First-principles data

compound & space group & case & theory & result \\
\hline
Ba$_4$PdP$_2$ & I-42d & Cu$_{\mathrm{Pd}}$ defect, on 1 of 4 sublattice sites & r²SCAN & unit-cell parameter a 9.764 Å; c lattice constant 9.867 Å; mean distance between the dopant and its 8 nearest neighbours 3.496 Å; volume change per atom 0.026 % \\
L12 TiIr3 & Pm-3m & Cr substituting for Ti, 1 in 8 & r²SCAN & unit-cell parameter a 3.843 Å; mean distance between the dopant and its 12 nearest neighbours 2.678 Å; volume change per atom -0.628 % \\